Calculated properties

With HSE06, we obtain for a-Si₂₆.₁Y₆.₆Al₂.₁O₆₅.₂ (remark: a learned potential made the glass) a calculated band gap Eg including band-tail states of 5.844 eV.
Calculations on a-SiC₀.₂₅N₀.₈₃₃ (ρ = 2.466 g/cm³) with r2SCAN+rVV10 (remark: a learned potential made the glass) yield a Young modulus of 186.024 GPa, a mean bond distance of 1.843 Å, a formation energy per atom of -0.582 eV per atom and a pressure of -8.094 GPa.